Compound & Case & Method & Remark & Electronic energy of the second intermediate relative to the separated reactants (with the bond whole and a new group other than water on the metal) [kJ/mol] \\
\hline
HF-mediated Ga–P bond scission in the GaP model cluster Ga(OH)2(H2O)-PH2 in water & with 1 additional explicit H₂O, etchant 1 mol/L, path beginning with the incoming ligand binding to the metal & ωB97M-V/SMD//B3LYP-D4 & this method missed its lab check; includes the metal's uptake of water; the metal may hold too few waters & -57.3 \\